Calculated properties

* CrGa4 (space group Im-3m), (110) surface, no spin: r2SCAN work function 3.91 eV
* tetragonal phosphonium bromide (space group P4/nmm): HSE06 theoretical band gap 5.31 eV